We ran DD-PBE0 on HSE06 geometries on N on O's site next to Sc on Hf's site in HfO2 (space group Pca21) (charge +1, spin 1/2, on the O site with 3 Hf at a mean 2.10 Å, about C1 symmetry, nucleus: O with 4 Hf at 2.12 to 2.29 Å, 2.5 Å from the atom with the most spin) (remark: the electron may be partly the host's own) and found that its isotropic part of the ¹⁷O hyperfine tensor is -6.57 MHz, its anisotropic part b of the ¹⁷O hyperfine interaction (A∥ = a_iso + 2b) is -3.00 MHz, its nuclear quadrupole coupling constant of ¹⁷O is -1.49 MHz and its spin density integrated over the atom's Voronoi cell is 0.016 electrons.